monoclinic titanium tin platinum selenide (TiSnPt2Se8) (P2/m, #10) by HSE06 → theoretical direct gap Eg,dir 0.759 eV
cubic intermetallic Mn2FeIn (F-43m, #216) by mBEEF (remark: not the ground state) → electronic density of states near the Fermi level (within about 0.2 eV) 0.971 states/eV per atom, average band velocity magnitude at EF 3.048 10⁵ m/s, DOS spin polarization near EF -67.38 %, maximum local spin moment 3.914 μ_B
orthorhombic cesium lead bromide (Pnma, #62), under uniaxial strain of +1.6% in the [001] direction, other dimensions fixed by r2SCAN → mean nearest-neighbour distance 3.123 Å, minimum distance from Br to its nearest neighbors 2.872 Å, first-shell Br bond distance (max.) 3.256 Å
monoclinic FeAsTe (P21/c, #14) by PBEsol → cell volume per atom 17.4 Å3/atom
triclinic Ga4Se3S5 (P1, #1), under biaxial strain of +1.2% in the (001) plane by r2SCAN (remark: without LO-TO splitting) → highest phonon wavenumber at q = 0 (without LO–TO splitting) 404 cm^-1
Zr3SSe5 (P3m1), +2% biaxial strain in the (0001) plane, other dimensions held by GFN1-xTB (tight binding) (remark: doubtful: it relaxed to a cell whose proportions differ from the given one's by over 8%) → frequency of the lowest Γ-point optical mode (negative values denote imaginary frequencies) 17.33 cm^-1
TiV3 (P4/mmm) by HSE06 → theoretical energy band gap 0.00 eV
rhombohedral potassium sodium barium bromide (KNaBa2Br6) (R3, #146) by PBEsol → effective mass of electrons 0.37 m0
YCuAu2 (I4/mmm) by MACE-MPA-0 (machine-learned potential) → formation enthalpy -0.51 eV per atom
FeB (P-6m2), +1.5% biaxial strain in the (11-20) plane by r2SCAN → electronic density of states near the Fermi level (within about 0.2 eV) 0.417 states/eV per atom, average band velocity magnitude at EF 3.812 10⁵ m/s, E_strained − E_unstrained 7.072 meV per atom, avg. in-plane stress (+ = tension) 9.253 GPa
rhombohedral rubidium thallium tin chloride (RbTlSn2Cl6) (R3, #146), in the RbTlPb2Cl6 lattice by PBEsol → frequency of the lowest Γ-point optical mode (negative values denote imaginary frequencies) 38.79 cm^-1
hexagonal lead telluride (P63/mmc, #194), -1.6% strain applied along the [11-20] axis by GFN1-xTB (tight binding) → frequency of the lowest Γ-point optical mode (negative values denote imaginary frequencies) 57.69 cm^-1